Within HSE06, C-site Li (LiC) in 4H-SiC in P6$_{3}$mc (4H polytype, Li displaced from the quasi-cubic C site into a vacancy-interstitial-like configuration, q = +1) (remark: from a small supercell, whose images affect the defect strongly) is found to have an on-site force constant of Li (softest direction) of 8.2 eV/Å², an on-site force constant of Li (intermediate direction) of 14.1 eV/Å² and an on-site force constant of Li (stiffest direction) of 14.9 eV/Å². V_O with added H near the a-HfO$_{2}$/a-Al$_{2}$O$_{3}$ interface (in the amorphous HfO$_{2}$, 1.9 Å away from interface 1) was studied in HISS (remark: one site in one model; a metastable level in HSE06; the same calculation in HSE06 missed its lab check), where its transition level above valence band of amorphous HfO2 (+1/0) equals 5.02 eV and its transition level above valence band of amorphous HfO2 (0/-1) equals 4.88 eV. the surface reaction C$_{2}$H$_{5}$_ads → CH$_{3}$_ads + CH$_{2}$_ads on NiAl(100), Al termination was studied in optB88-vdW//rev-vdW-DF2 (remark: not checked against measurements), where its reaction energy (each species adsorbed separately) equals -0.67 eV. the exchange reaction AlH$_{2}$(C$_{2}$H$_{5}$)(g) + SiH$_{4}$(g) → AlH$_{3}$(g) + SiH$_{3}$CH$_{2}$CH$_{3}$(g) was studied in transition-state theory with Eckart tunneling on ωB97M-V//ωB97X-D3(BJ) (remark: not checked against measurements), where its log10 of the reaction probability per collision (100 °C, high-pressure limit) equals -17.5, its log10 of the reaction probability per collision (200 °C, high-pressure limit) equals -14.8, its log10 of the reaction probability per collision (300 °C, high-pressure limit) equals -13.0 and its log10 of the reaction probability per collision (400 °C, high-pressure limit) equals -11.7. The B-O pair (BN–ON) in h-BN (at the measured lattice, charge 0, spin 1/2, about C1 symmetry, nucleus: N with 3 B at 1.44 to 1.45 Å, 3.27 Å from the atom with the most spin, the lower in isotropic coupling's size of 2 such) was studied in r²SCAN on HSE06 geometries (remark: in a test radical the isotropic part was over 25% off the all-electron value), where its isotropic ¹⁴N hyperfine coupling a equals 3.61 MHz and its axial ¹⁴N hyperfine coupling b (A∥ = a + 2b) equals 0.88 MHz. Within r2SCAN, an O atom (bonded to 1 In, 1 Ga and 1 Zn; 3.49 Å from the defect) at interstitial H (charge -1; as H on metal; nearest metals Ga at 1.6 Å, Ga at 2.3 Å, Ga at 2.5 Å, Ga at 2.7 Å and Ga at 3.0 Å) in non-crystalline In–Ga–Zn oxide with [In]:[Ga]:[Zn] = 2:3:1 (remark: such values missed their lab check; a learned potential made the glass; usually not the lowest form at this charge) is found to have a quadrupole coupling C_Q of ¹⁷O of 4.82 MHz and a field-gradient asymmetry η of 0.89. Within r2SCAN, Cr diffusion along the (10-12)[1-210] symmetric tilt grain boundary in hcp Ru (remark: this method missed its lab check; may depend on the cell's width) is found to have a migration barrier of the Cr interstitial or interstitialcy (along [10-1-1]) of 2.42 eV. An O atom (bonded to 1 In, 1 Ga and 2 Zn; 3.76 Å from the defect) at an O vacancy holding one H (charge -1; as H on metal; the missing O was bonded to 1 In, 1 Ga and 1 Zn; nearest metals Ga at 1.5 Å, Zn at 1.7 Å, In at 2.3 Å, Zn at 3.0 Å and Zn at 3.3 Å) in amorphous InGaZnO$_{4}$ with a low mass density of 5.24 g cm⁻³ was studied in HSE06 on r²SCAN geometries (remark: such values missed their lab check; a learned potential made the glass; it may ionize in a larger cell; metals trap two of the electrons, and in HSE06 such forms are almost never as stable as charge +1), where its quadrupole coupling C_Q of ¹⁷O equals -3.16 MHz. Within rev-vdW-DF2, the band of the O-H stretch of weakly hydrogen-bonded OH bonded to Si (the lower in wavenumber of 2 such; one mode per cell) at the reacting site before the step O-H* + Hf(NEt2)4 → O-Hf(NEt2)3* + HNEt2 on hydroxylated α-cristobalite SiO$_{2}$(101) (single silanols, 4.9 OH/nm²) (1.6 nm² supercell) (remark: such values missed their lab check in r2SCAN+rVV10) is found to have a harmonic wavenumber of 3540 cm-1. Ru in an interstitial position (Ru$_{\mathrm{i}}$) in cubic La$_{2}$O$_{3}$ in Ia$\bar{3}$ was studied in DD-RSH-CAM (remark: a lower state may be missing; less sure for a partly filled d or f shell; r2SCAN misplaces the host's 4f levels; the host's gap may be too wide; this method missed its lab check), where its transition level above valence band (+1/0) equals 4.90 eV and its transition level below conduction band (+1/0) equals 1.32 eV. Within ωB97X-D3(BJ), gaseous Hf(CH3CH2O)Cl3 is found to have a dipole moment of 3.64 D. Within ωB97M-V//r²SCAN+rVV10, SiH2I2 adsorbed on Si0.5Ge0.5(100)-(2×1), with one Cl on each dimer atom (coverage 0.82 per nm², reacted: split into SiH2ClI (with Cl from the surface, unbound) and I (on Ge), 1 I-Si bond opened) (remark: not checked against measurements; one random arrangement of the alloy; other products may be lower) is found to have a reactive adsorption energy from the gas (negative if exothermic) of -0.79 eV. Within optB88-vdW//rev-vdW-DF2, dissociation of adsorbed SiH$_{2}$Cl$_{2}$ into SiH$_{2}$Cl* and Cl* on Si-terminated Mo$_{3}$Si(110) bearing 3.7 PF$_{3}$ per nm² (1.35 nm² surface supercell) (remark: the same calculation in rev-vdW-DF2 missed its lab check on clean surfaces' barriers; the layer rearranges into a higher form than its reference, and a lower one may exist; an adsorbed state may be short-lived) is found to have an activation barrier from the adsorbed reactant of 0.31 eV. Al diffusion by exchange with a vacancy in ZrSi$_{2}$ in Cmcm (substitutional on the Si site, bound to V_Si, lattice parameters c < a < b, chemical-potential bounds set by elemental phases or spontaneous vacancies, no competing compounds) was studied in optB86b-vdW on r²SCAN geometries (remark: the same calculation in r2SCAN missed its lab check; diffusion in real samples may be far faster), where its activation energy of diffusion with equilibrium vacancies (Zr-rich) equals 1.22 eV and its activation energy of diffusion with equilibrium vacancies (Si-rich) equals 2.22 eV. Within harmonic transition-state theory on RPBE//rev-vdW-DF2, HCO* dissociating to CO* + H* on Al/Cu-terminated η2-CuAl(001) (b < c < a) is found to have a log10 of the forward rate constant in s⁻¹ (200 °C) of 7.6, a log10 of the forward rate constant in s⁻¹ (300 °C) of 8.7, a log10 of the forward rate constant in s⁻¹ (400 °C) of 9.5 and a log10 of the backward rate constant in s⁻¹ (300 °C, per site at unit coverages) of 11.2. Within r2SCAN, the In-N pair (InZn–NSe) in zinc-blende ZnSe in F$\bar{4}$3m (charge 0, C3v symmetry, atom: the defect's N, with 3 Zn and 1 In as neighbours) is found to have an on-site force constant (stiffest axis, with all other atoms held) of 14.4 eV/Å², an on-site force constant (middle axis, with all other atoms held) of 12.6 eV/Å² and an on-site force constant (softest axis, with all other atoms held) of 12.6 eV/Å². the TS for the homogeneous vapor-phase exchange of ligands that converts MoI$_{4}$ and Zn(C$_{2}$H$_{5}$)$_{2}$ into Mo(C$_{2}$H$_{5}$)I$_{3}$ and Zn(C$_{2}$H$_{5}$)I (reaction in the triplet state) was studied in ωB97X-D3(BJ), where its Mo-I distance (breaking bond) equals 2.60 Å, its Mo-I Mayer bond order (breaking bond) equals 1.10, its Zn-C distance (breaking bond) equals 2.13 Å, its Zn-C Mayer bond order (breaking bond) equals 0.56, its Mo-C distance (forming bond) equals 2.46 Å and its Mo-C Mayer bond order (forming bond) equals 0.47. A free-standing [110] NW (diameter 0.96 nm) of RuSi in Pm$\bar{3}$m (wire stoichiometry Ru$_{12}$Si$_{12}$, 24-atom 1D unit cell, axial current, 300 K, resolved by projection on spheres around the atoms) was studied in r2SCAN, where its share of the ballistic conductance (on the undercoordinated atoms) equals 89.0 %. Within PBEsol, a 5-atom Ta nanocluster on a bare rutile TiO$_{2}$(110) support (not reacted with the substrate) (remark: the same calculation in r2SCAN+rVV10 missed its lab check; rests on an intact structure that is metastable against reacting with the surface; depends on the slab's thickness) is found to have an energy of the heaped or upright form less the flat-lying form of -1.48 eV. Within r2SCAN, an O atom (bonded to 1 In and 3 Ga; to 3 Ga without the defect; 2.98 Å from the defect) at an O vacancy (charge +2; the missing O was bonded to 1 In and 3 Ga; nearest metals Ga at 2.1 Å, Ga at 2.2 Å, Ga at 2.3 Å, In at 2.5 Å and Ga at 3.1 Å) in non-crystalline In–Ga–Zn oxide with [In]:[Ga]:[Zn] = 1:4:1 (remark: not checked against measurements; a learned potential made the glass; includes a lasting rearrangement of the glass; without the cell's charged background, about 0.2 eV higher per unit of positive charge; with the core hole its sign may differ) is found to have an initial-state O 1s binding-energy shift (relative to its element's mean in the defect-free film) of 0.72 eV and an initial-state O 1s binding-energy shift (relative to the same atom without the defect) of 0.56 eV. initially bare Al(100), after adsorbing 18.9 S per nm² (1.27 nm² cell) was studied in r²SCAN+rVV10 (remark: a rebuilt layer, which a real surface needn't reach), where its mean Bader charge before the modification (lifted surface Al bonded to 4 S of the added atoms) equals 0.00 e, its mean Bader charge after the modification (lifted surface Al bonded to 4 S of the added atoms) equals 2.37 e, its mean length of the intact back bonds to Al before the modification (lifted surface Al bonded to 4 S of the added atoms) equals 2.820 Å and its mean length of the intact back bonds to Al after the modification (lifted surface Al bonded to 4 S of the added atoms) equals 3.239 Å. Within PBEsol ΔSCF on r²SCAN+rVV10 geometries, a Cl atom (bonded to Si; Cl-Si 2.23 Å) of intact adsorbed Si2Cl6 on bare Ge(100), with buckled dimers (p(2×2)) (coverage 0.78 per nm²) (remark: not checked against measurements; at best metastable, as a reacted form is lower) is found to have a core-level Cl 2p3/2 binding-energy shift (relative to Cl bonded to Si in gaseous Si2Cl6) of -3.56 eV. Within r²SCAN ΔSCF on HSE06 geometries, an O atom (bonded to 1 Si at 1.62 Å, 1 Hf at 2.07 Å and 1 Zr at 2.45 Å; 3.1 Å from the defect's centre; 0.1 Å into the orthorhombic Hf0.5Zr0.5O2 from the interface) at an O vacancy with added F (charge -1; 0.7 Å into the orthorhombic Hf0.5Zr0.5O2 from the interface) in a stack of o-Hf$_{0.5}$Zr$_{0.5}$O$_{2}$(100)/a-SiO$_{2}$ heterostructure (remark: atoms' shifts narrowly missed their lab check; one small model of the interface; the alloy is an ordered stand-in) is found to have a core-level O 1s binding-energy shift (relative to the mean line inside the orthorhombic Hf0.5Zr0.5O2 without the defect) of 0.03 eV. CH$_{3}$CHC* → CH$_{2}$CHC* + H* on the Mo/Si-terminated (110) surface of tetragonal MoSi$_{2}$ was studied in rev-vdW-DF2 (remark: this method missed its lab check), where its activation barrier from the adsorbed reactant equals 0.71 eV.